Calculated properties

## tetragonal SiGe5N8 (I-4)
MACE-MPA-0 (machine-learned potential) results
average volume per atom: 11.4 Å^3/atom